DFT results

1. asymmetric 21.8° grain boundary (1 -5 3)/(1 -17 5) (Σ21) in CsCl-type IrAl: r2SCAN meta-GGA (remark: not checked against measurements) grain boundary energy 1.64 J/m²
2. Sb substituting for one Si atom at a depth of 2.5 Å in Si-terminated tetragonal MoSi<sub>2</sub>(112): rev-vdW-DF2 (remark: this method missed its lab check on pure metals) Sb-on-Si defect formation energy E<sub>f</sub> (chemical potentials: gas-phase SbH<sub>3</sub> − 3/2 H<sub>2</sub> for Sb, elemental solid for Si) 0.55 eV, seg. energy (ref. like site at depth 4.4 Å, negative favors this site) 0.27 eV
3. the reaction AlF3* → AlF2* + F* on Al-terminated γ-TiAl(110): rev-vdW-DF2 (remark: this method missed its lab check) E<sub>TS</sub> − E<sub>IS</sub>, with the adsorbed reactant as initial state 0.71 eV, transition-state level on the energy profile, with the gas-phase reactant as zero -1.47 eV
4. amorphous Al<sub>2</sub>O<sub>3</sub> film surface with an areal OH density of 7.2/nm², (tert-butyl)phosphine adsorbed, cell footprint 1.11 nm²: r2SCAN+rVV10 (remark: one patch of a glass that a learned potential made; the slab has a lower form) nearest-neighbour distance from the molecule's P to surface Al 2.58 Å, sum of the Bader net atomic charges over the adsorbed molecule 0.05 e
5. single adsorbed Rh atom on Rh(111) surface-alloyed with Mo to 25% of the top layer: RPBE (remark: not checked against measurements; the program warned about an electronic state; the added element's arrangement is assumed) minimum activation energy for surface diffusion by hopping 0.854 eV
6. adsorbed Ti(NH<sub>2</sub>)(HI)I<sub>2</sub> on N/Ti-terminated TiN(100): r2SCAN+rVV10//rev-vdW-DF2 (remark: the same calculation in rev-vdW-DF2 missed its lab check; a bond is so stretched that an adsorbate may be little more than its pieces; some starts fell apart, so it may be short-lived) formation energy referenced to solid Ti and gas-phase HI, NH<sub>3</sub> and H<sub>2</sub> -6.49 eV
7. wurtzite AlN, As<sub>N</sub>, charge +2, spin 1, about Cs symmetry, nucleus: As with 4 Al at 2.31 to 2.49 Å, part of the defect and with the most spin: PBEsol on HSE06 geometries (remark: the isotropic part lacks core polarization; in a test radical the isotropic part was over 25% off the all-electron value) ⁷⁵As isotropic hfcc 42.0 MHz, axial hyperfine interaction parameter b for ⁷⁵As (where A∥ = a + 2b) -90.4 MHz
8. amorphous In-Ga-Zn oxide (In:Ga:Zn = 1:3:2), O atom (neighbours Ga at 1.92 Å (which has 4 O), Ga at 1.97 Å (4 O), In at 2.18 Å (5 O); 2.51 Å from the defect) at an O vacancy (charge +2; the missing O was bonded to 1 In and 2 Ga; nearest metals Ga at 2.3 Å, In at 2.3 Å, Ga at 2.8 Å, Ga at 3.2 Å and Ga at 3.2 Å): LAK ΔSCF on r2SCAN geometries (remark: not checked against measurements; a learned potential made the glass; without the cell's charged background, about 0.2 eV higher per unit of positive charge) O 1s core-level shift (CLS) from the mean O binding energy in the pristine film 0.56 eV
9. the gas-phase reaction Ru(CH2CHCH2)2(cod) → Ru(cod) + CH2CHCH2CH2CHCH2, cod: 1,5-cyclooctadiene: CCSD(T)//PBE0-D3(BJ) (remark: the same calculation in ωB97M-V missed its lab check on main-group barriers; the saddle lies below the separated products) single-step activation enthalpy at 298 K 245.5 kJ/mol
10. the reaction AlH2Cl* → AlHCl* + H* on Ir(111): rev-vdW-DF2 breaking Al-H bond distance at the TS 2.83 Å, ν<sub>imag</sub> of the transition state (magnitude, slab frozen) 92 cm-1, net Bader charge on the adsorbate in the activated complex 1.09 e, zero-point energy correction to the forward activation energy -0.07 eV
11. Al vacancy on Al-terminated D023 Al3Zr(112), lowest-energy termination, no surface reconstruction: r2SCAN + transition-state theory with r2SCAN vibrations (remark: this method missed its lab check on pure metals' adatoms; may include the magnetism of the slab's underside) log10 D<sub>defect</sub> (cm²/s) at 300 °C, ∥ [-110] -6.7, lg(δD) for surface mass transport parallel to [-110], δD in cm³/s, T = 100 °C, stoichiometric crystal -34.1, lg(δD) for surface mass transport parallel to [-110], δD in cm³/s, T = 300 °C, stoichiometric crystal -25.4, lg(δD) for surface mass transport parallel to [-110], δD in cm³/s, T = 400 °C, stoichiometric crystal -23.0
12. clean Cu(111), reaction RuO4 → RuO3* + O* at a full inhibitor layer of trichloro(propyl)silane (bound by Si(nPr)Cl3 → SiC3H7Cl2* + Cl*; 2.0 per nm²), less one molecule per cell,, lateral cell area 1.48 nm², under 10 Pa of gas: transition-state theory on optB88-vdW//r2SCAN+rVV10 (remark: not checked against measurements; its electronic state is in doubt; the inhibitors move aside, over an unknown barrier; with estimated vibrations) Arrhenius E<sub>a</sub> of the reaction from the adsorbed state at 250 °C 0.76 eV, log10 of the rate constant from the adsorbed state in s⁻¹ at 250 °C 5.8, log10(k_−1/s⁻¹) for the reverse step at 250 °C 10.5, log10 of the site-normalised forward rate (s⁻¹) at 250 °C, reverse step neglected 4.2
13. amorphous TiO<sub>2</sub> film surface with an areal OH density of 4.1/nm², reaction C4H12NSi* + H2O → C4H13NOSi + H* at a full inhibitor layer of bis(dimethylamino)dimethylsilane (bound by SiMe2(NMe2)2 + H* → SiC4H12N* + C2H7N; 2.0 per nm²), lateral cell area 1.46 nm², under 10 Pa of gas: transition-state theory on HSE06-D3(BJ)//r2SCAN+rVV10 (remark: r2SCAN+rVV10 missed its lab check on layers' densities and losses; one patch of a glass that a learned potential made; the loss may only thin the layer; with estimated vibrations) log10 of net reaction events per site per second at 150 °C, disregarding competing reactions -7.3, log10 of net reaction events per site per second at 250 °C, disregarding competing reactions -6.0, log10 of net reaction events per site per second at 350 °C, disregarding competing reactions -5.1, log10 of net reaction events per site per second at 450 °C, disregarding competing reactions -4.4
14. Er-substituted wurtzite AlN (25% cation-site substitution), fully relaxed, single Al<sub>36</sub>Er<sub>12</sub>N<sub>48</sub> SQS: r2SCAN meta-GGA (remark: not checked against measurements) cell parameter a 3.279 Å, c-axis length 5.119 Å
15. gaseous bis(acetylacetonato)zinc (Zn(acac)2), C atom (bonded to O and 2 C; one of 4 alike), isolated molecule: PBEsol ΔSCF on r2SCAN+rVV10 geometries (remark: its lab check passed, but lacked some of these elements) C 1s XPS binding energy on the vacuum scale with single-line experimental calibration 292.42 eV, C 1s BE shift from C with 4 bonded H neighbors in CH<sub>4</sub> vapor 1.58 eV
16. gaseous TiOCl, name: chlorooxotitanium: CCSD(T)//ωB97X-D3(BJ) (remark: not checked against measurements) first vertical ionization energy 8.33 eV, IE_ad 7.83 eV, electron affinity (vertical) 1.42 eV, electron affinity E(optimized neutral) − E(optimized anion) 1.55 eV, anion vertical electron detachment energy (VEDE) 1.58 eV
17. diamond cubic Si, nearest-neighbor Sb<sub>Si</sub>–N<sub>i</sub> pair, charge +1, spin 1/2, about Cs symmetry, nucleus: Si with 4 Si at 2.36 to 2.37 Å, 9.54 Å from the atom with the most spin: r2SCAN on HSE06 geometries (remark: sensitive to the k-mesh) ∫(ρ↑ − ρ↓) dV over the atom's Voronoi cell 0.011 electrons
18. monoclinic HfO<sub>2</sub>, Nb<sub>Hf</sub>, total magnetic moment 0 μB for q = +1 and 1 μB for q = 0: r2SCAN meta-GGA (remark: the host also self-traps holes; such energies were too low in their lab check) E<sub>em</sub> for hole capture at q = 0 (vertical, if radiative) 2.30 eV, vertical photoionization energy for hole emission from charge state +1 3.98 eV
19. amorphous InGaZnO4, O atom (neighbours Zn at 2.02 Å (which has 4 O), In at 2.10 Å (5 O), In at 2.14 Å (4 O), In at 2.21 Å (5 O); 2.66 Å from the defect) at an O vacancy (charge +1; the missing O was bonded to 3 In; nearest metals In at 1.9 Å, In at 2.0 Å, In at 2.2 Å, Zn at 3.1 Å and In at 3.2 Å): r2SCAN meta-GGA (remark: a learned potential made the glass; it may ionize in a larger cell; this form is never the stable one in HSE06) s-orbital spin population in the atom's PAW sphere 0.009 electrons, p-projected spin density integrated over the atomic PAW sphere 0.071 electrons
20. α-cristobalite SiO<sub>2</sub>(101) slab with 4.9 Si-bound CH<sub>3</sub> per nm² of surface, O atom (in C5H8O2; bonded to H and C; donating an H bond to O) of reacted acetylacetone (enol) (turned into C6H11O2 (with CH3 from the slab, on Si)), surface coverage 0.61 nm⁻²: PBEsol ΔSCF on r2SCAN+rVV10 geometries (remark: not checked against measurements; other products may be lower) core-level O 1s binding-energy shift (relative to O bonded to H and C in gaseous Hacac) -0.99 eV
21. a-In–Ga–Zn–O with cation ratio In:Ga:Zn = 5:1:6, Zn atom (bonded to 4 O; 3.95 Å from the defect) at an O vacancy (charge 0; the missing O was bonded to 2 In, 1 Ga and 1 Zn; nearest metals Ga at 1.6 Å, In at 1.8 Å, Zn at 2.3 Å, In at 2.7 Å and In at 3.5 Å): r2SCAN meta-GGA (remark: such values missed their lab check; a learned potential made the glass) zinc-67 quadrupolar coupling C_Q -20.7 MHz, electric field gradient asymmetry parameter 0.62
22. clean Mo(110), reaction Ta(NMe2)5 → Ta(NMe2)4* + NMe2* (Ta(NMe2)5 = pentakis(dimethylamido)tantalum), lateral cell area 1.12 nm², under 10 Pa of gas: transition-state theory on rev-vdW-DF2//r2SCAN+rVV10 (remark: this method missed its lab check on sticking probabilities; the adsorbed molecule has a nearly broken bond; the saddle covers only part of the step; with estimated vibrations) log10 of net reaction events per site per second at 150 °C, disregarding competing reactions 0.0, log10 of net reaction events per site per second at 250 °C, disregarding competing reactions 2.5, log10 of net reaction events per site per second at 350 °C, disregarding competing reactions 3.5, log10 of net reaction events per site per second at 450 °C, disregarding competing reactions 2.4
23. OH-terminated m-ZrO<sub>2</sub>(-111) (4.5 bridging OH nm⁻²), surface O atom (bonded to 2 H and Zr; donating an H bond to S; 0.5 Å above the adsorbate-free surface's top heavy atom) beside reacted MeSH (split into CH3S (on Zr) and H (on O)), surface coverage 0.75 nm⁻²: PBEsol ΔSCF on r2SCAN+rVV10 geometries (remark: its lab check passed, but had no case like this; other products may be lower) O 1s core-level binding energy (CLBE, from the surface's pre-adsorption vacuum level, aligned to one measured peak) 537.77 eV, XPS chemical shift of O 1s from the substrate component 2.94 eV
24. clean GaN(10-10), strained by −3.0% in its plane, reaction NH3(g) → NH2* + H* (dissociative adsorption; NH2 goes to the Ga atom and H to the N atom) at two bonded surface atoms (bare Ga and bare N), 1.24 nm² cell: transition-state theory on HSE06-D3(BJ)//r2SCAN+rVV10 (remark: r2SCAN+rVV10 missed its lab check on barriers) log10(k/s⁻¹) from the adsorbed state at 700 °C 9.1, log10(k/s⁻¹) from the adsorbed state at 900 °C 9.8, log10(k/s⁻¹) from the adsorbed state at 1100 °C 10.4
25. beta-Ga<sub>2</sub>O<sub>3</sub> (C2/m) containing 3.2×10²¹ niobium atoms per cubic centimeter in place of 8.33% of its gallium atoms, charge-neutral periodic doping, site bonded to 6 oxygen atoms, cell fixed to the undoped r2SCAN lattice, dopant site symmetry m, no spin-orbit interaction: LAK on r2SCAN geometries (remark: not checked against measurements; dopant states pin the Fermi level, so the carrier count is an estimate) mean energy of the lowest majority-spin Nb d level in the conduction band (above the valence band edge) 4.02 eV, bottom of the lowest majority-spin Nb d level in the conduction band (above the valence band edge) 3.93 eV, top of the lowest majority-spin Nb d level in the conduction band (above the valence band edge) 4.08 eV, electron filling of the lowest-lying majority-spin niobium d level within the conduction band 90 %, share on Nb of the lowest majority-spin Nb d level in the conduction band 80 %
26. the Hf vacancy on Hf/Si-terminated FeB-type HfSi(110), ideal cut: r2SCAN meta-GGA (remark: this method missed its lab check on pure metals' adatoms; another, rearranged cut of this plane is lower; this ideal face wouldn't be stable in equilibrium) hopping barrier along [001] 3.80 eV
27. Si<sub>2</sub> adsorbed on Si-terminated t-WSi<sub>2</sub>(112): rev-vdW-DF2 (remark: the surface itself rearranges) shortest bond from adsorbate Si to surface Si 2.33 Å, shortest Si-W distance (adsorbate Si, surface W) 2.75 Å, length of the Si–Si bond in the adsorbed state 2.40 Å
28. gas-phase reaction Co(OAc)3 → Co(OAc)2 + OAc: a collision-limit estimate on ωB97M(2)//PBE0-D3(BJ) (remark: not checked against measurements; the functionals disagree widely) upper limit of log10 k∞ (k∞ in s⁻¹) at 200 °C -9.8, upper limit of log10 k∞ (k∞ in s⁻¹) at 300 °C -4.4, upper limit of log10 k∞ (k∞ in s⁻¹) at 400 °C -0.5
29. the Si adatom on Nb/Si-terminated C40 NbSi2(11-20), ideal cut, lowest-energy termination: RPBE (remark: the same calculation in r2SCAN missed its lab check on pure metals' adatoms; this ideal face wouldn't be stable in equilibrium) hopping barrier along [001] 1.32 eV, energy barrier to migration at right angles to [001] 1.21 eV
30. product complex of the gas-phase ligand exchange Mo(N(CH3)2)4 + BH3 → MoH(N(CH3)2)3 + BH2N(CH3)2, 2S+1 = 1: r2SCAN-D4//ωB97X-D3(BJ) (ωB97X-V for some structures) (remark: not checked against measurements) relative enthalpy at 298 K (vs. separated reactants) -145.1 kJ/mol
31. cubic diamond (C), Zn<sub>i</sub>, net charge +2 per defect, number density 1 x 10^20/cm^3, scattering by free charge carriers excluded: PBEsol (partly with r2SCAN force constants) + T-matrix and Boltzmann transport (remark: the same calculation in r2SCAN missed its lab check on dopants that give free carriers; from a small supercell, whose images affect the defect strongly) ⟨τ<sub>ph</sub>-def⁻¹⟩ at 4 THz (IFC perturbation only) 36 ns⁻¹, ⟨τ<sub>ph</sub>-def⁻¹⟩ at 6 THz (IFC perturbation only) 680 ns⁻¹, ⟨τ<sub>ph</sub>-def⁻¹⟩ at 8 THz (IFC perturbation only) 840 ns⁻¹, ⟨τ<sub>ph</sub>-def⁻¹⟩ at 12 THz (IFC perturbation only) 210 ns⁻¹, ⟨τ<sub>ph</sub>-def⁻¹⟩ at 16 THz (IFC perturbation only) 230 ns⁻¹, ⟨τ<sub>ph</sub>-def⁻¹⟩ at 24 THz (IFC perturbation only) 240 ns⁻¹
32. copper at the coincidence-lattice interface of iridium (111) with the tantalum-terminated (0001) face of WC-type TaN, solute coverage 1 atom per 1.02 nm², 16:13 coincidence cell, 13.9° rotation, TaN strained 2.7% and 2.7%: DFT (PBEsol) (remark: not checked against measurements; an idealized interface, with no sites tried inside the TaN) solute segregation energy to the lowest-energy site from a substitutional site in bulk Ir (negative if bound) -0.26 eV